DFT results

ZrNiAuAl (P-6m2), Pd_Ni, 1 in every 8 substituted by DFT-r2SCAN → energy of substitution -0.50 eV
LaZnNiGe2 (I-4m2), Au_Zn, 1 in every 5 substituted by DFT-PBEsol → energy of substitution 0.06 eV